Calculated properties

DD-RSH-CAM predicts that K6MgCl8 [Cmce, no. 64] has a calculated band gap of 8.57 eV.

r2SCAN meta-GGA gives NbMoGa8 [Pm-3m, no. 221] a shear modulus G of 52 GPa and an E-modulus of 131 GPa.

r2SCAN meta-GGA gives VCr2MnAl [R3m] a shear modulus G of 118 GPa and an E-modulus of 259 GPa.

r²SCAN+rVV10 gives CaY3BiSe3 [Pm-3m, no. 221] a bulk modulus K of 69 GPa.

DFT (PBEsol) gives the (110) surface of Rh4Zn3Al [Im-3m] a surface formation energy of 2.08 J/m².

the Bethe-Salpeter equation (on r²SCAN's bands) gives Be2Ga4Sn2SiO14 [P1, no. 1] a BSE binding energy of the lowest singlet exciton of 0.317 eV, an energy of the first bright exciton relative to the lowest singlet exciton of 0.000 meV, an E(first non-dark singlet) − E(S_1) of 0.000 meV, a first bright exciton's total oscillator strength of 0.15 per nm³ and an oscillator strength of the first bright exciton along its strongest polarization direction of 0.4 per nm³.

r2SCAN meta-GGA gives Ca6La6ScGa6Al6Hf6SbO48 [P1, no. 1] an energy above the convex hull of competing phases of 16 meV atom⁻¹.

r²SCAN+rVV10 gives InSn4Sb5 [R3m] an E_f of -0.01 eV atom⁻¹.

r²SCAN, from the Fermi surface gives LaFe4P12 [Im-3, no. 204] a mean plasma energy ħω_p of 1.63 eV.

strained cells' stresses (r²SCAN+rVV10) predicts that Cd2Ge2As3P [C2] has a longitudinal elastic constant supplied to AMSET of 111 GPa.

r²SCAN-L predicts that Be2PF [R-3m, no. 166] (element: P) has a mean ³¹P NMR shielding constant of 745 ppm and a spread of ³¹P isotropic shieldings across sites of 0 ppm.

HSE06 hybrid DFT gives vanadium dioxide chloride [Pnma, no. 62] a calculated E_g (direct) of 3.48 eV.

r2SCAN meta-GGA gives Ni2MnS3 [P-3m1, no. 164] a cell volume per atom of 15.0 Å³ per atom.

perturbation theory (r²SCAN) gives KAg3Sn4Ge3Si3As12 [P1] an electronic dielectric constant supplied to AMSET of 14.9.

r2SCAN meta-GGA predicts that CaTaNbO4 [Pmc21, no. 26] has a cell volume per atom of 12.6 Å³ per atom.

r2SCAN meta-GGA predicts that Ba2C6F3 [P-3m1, no. 164] has a shear modulus G of 61 GPa and an E-modulus of 156 GPa.

r2SCAN meta-GGA predicts that Zn3MoO6 [R3, no. 146] has a mean refractive index change per unit pressure of 19.55 10⁻³ per GPa, a maximum stress-optic coefficient of 59.84 per TPa, a highest AO figure of merit for longitudinal acoustic waves of 47.95 10⁻¹⁵ s³/kg and a maximum n⁷p²/(ρv) for Brillouin scattering of 1840.3 10⁻⁹ m² s/kg.

r²SCAN, from the optical spectrum gives Sr3La2Te10 [I4/mmm, no. 139] a ħω_p (Drude) of 4.93 eV.

r2SCAN meta-GGA gives VCr2Ge [Fm-3m, no. 225] an E_f of -0.18 eV atom⁻¹.

r²SCAN+rVV10 predicts that Cs2(NO3)(N3) [Pmc21] has a cell volume per atom of 18.6 Å³ per atom.

r²SCAN+rVV10 predicts that ThW6Te8 [R-3, no. 148] has a magnetic moment per atom of 0.00 μ_B/atom.

G0W0@HSE06 predicts that Mn2FeO3 [I-4m2, no. 119] (start: HSE06) has a HSE06+G0W0 band gap of 1.17 eV, a G0W0/HSE06 lowest spin-allowed direct bandgap of 1.22 eV, a spin splitting of the conduction band edge (HSE06+G0W0) of 0.00 eV and a valence band edge spin splitting (HSE06+G0W0) of 0.00 eV.

r2SCAN meta-GGA predicts that PbMo4Re2Se2S6 [P-1, no. 2] has a density of 7.40 g/cc, an energy above the convex hull of competing phases of 15 meV atom⁻¹ and a crystal binding energy relative to isolated atoms of 4.96 eV atom⁻¹.

phonons alone in PBEsol, at 300 K gives SmNiC2 [Amm2, no. 38] an electron mean free path at 300 K of 3.4 nm.